Calculated properties

reaction 3 AlH3(N(CH3)3)(g) + MoF6(g) → Mo(s) + 3 AlHF2(g) + 3 N(CH3)3(g) + 3 H2(g) / rev-vdW-DF2 (remark: this method missed its lab check, putting depositions too far uphill) / ΔE_rxn (electronic) -5.13 eV / Gibbs free energy of reaction at 200 °C and 1 bar partial pressure of each gas -8.80 eV / Gibbs free energy of reaction at 300 °C and 1 bar partial pressure of each gas -9.50 eV / Gibbs free energy of reaction at 400 °C and 1 bar partial pressure of each gas -10.20 eV
reaction RuH2(PF3)4(g) → Ru(s) + 4 PF3(g) + H2(g) / RPBE//rev-vdW-DF2 (remark: this method missed its lab check, putting depositions too far uphill) / ΔE_rxn (electronic) 1.66 eV / Gibbs free energy of reaction at 200 °C and 1 bar partial pressure of each gas -1.51 eV / Gibbs free energy of reaction at 300 °C and 1 bar partial pressure of each gas -2.10 eV / Gibbs free energy of reaction at 400 °C and 1 bar partial pressure of each gas -2.69 eV